Calculated properties

Formula  Symmetry  System  Functional  Distance between the Al-N neighbours that the load stretches most (at 12.5% tensile strain) [Å]  Distance between the Al-N neighbours that the load stretches most (at 13.8% tensile strain) [Å]  Distance between the Al-N neighbours that the load stretches most (at 15% tensile strain) [Å]
AlN  P63mc, no. 186  ordered substitutional alloy with Y occupying 1/8 of the Al sites, wurtzite phase, neutral Al7YN8 cell with P3m1 symmetry, under uniaxial tensile stress in the [0001] direction  r²SCAN  2.317  2.438  3.864